Computed values

| Compound | Symmetry | Method | Result |
|---|---|---|---|
| La₂CrN₄ | Pnma | r²SCAN | hole effective mass along the a axis 1.1 m0; hole effective mass along c 1.2 m0; hole effective mass along the b axis 3.7 m0 |
| Ba2Ca(HPO4)2(H2PO4)2 | P21/c | r²SCAN | C46 -4.2 GPa |